DFT results

Co2Mg3Nd4 (P2/m) was studied in DFT-r2SCAN (remark: 4f moments left out; the magnetic order is undecided), where its highest magnetic moment on any atom equals 1.35 μB, its saturation magnetization equals 0.00 T, its magnitude of the spin polarisation of the Fermi-level density of states equals 0.00 % and its lowest energy among non-FM spin configurations, referenced to FM equals -1 meV per magnetic atom.
Within DFT-r2SCAN, an inverse perovskite InEr3N(211) slab is found to have a surface energy of 1.53 J/m^2.
Mg3Ir2In2 (R-3m) was studied in the Boltzmann equation for a metal (r²SCAN, scaled by Ziman's formula, with PBEsol's spin-orbit correction), where its phonon-limited resistivity at 77 K from the Ziman formula (r2SCAN, including any spin-orbit correction) equals 5.03 μΩ cm.
Within DFT-r2SCAN, pyrochlore Sn2Nd2O7 is found to have an atomic volume of 13.6 Å³/atom.
Within DFT-r2SCAN, Sc3AgO (Imma) is found to have a net magnetic moment μ of 0.00 μB per atom.
Within DFT-r2SCAN, OsHfSi (Ima2) is found to have a hyperbolic bandwidth of 0.14 eV, a C* of 4, a CIE 1976 lightness (L*) of 74.8, a CIE a* of 1, a CIELAB yellow-blue coordinate b* of -4 and a lowest plasma energy ħω_p over all polarisations of 1.60 eV.
RhNi3Y4 (Pmm2) was studied in DFT-r2SCAN, where its r2SCAN square-wire resistivity ρ (w = 8 nm, T = 300 K, any SOC correction included) equals 32.3 μΩ cm, its Drude relaxation time at 300 K equals 10.6 fs, its phonon-limited resistivity at 77 K from the Ziman formula (r2SCAN, including any spin-orbit correction) equals 6.43 μΩ cm, its r2SCAN plasma frequency equals 3.69 eV, its relative increase in electron-phonon resistivity with temperature at 300 K in r²SCAN (spin-orbit correction included, if any) equals 0.350 % per K and its resistivity anisotropy ρ_max/ρ_min (r2SCAN, with any spin-orbit correction) equals 2.99.
a SnSr3N3(01-12) slab (R-3) was studied in DFT-r2SCAN, where its surface energy equals 0.73 J/m^2.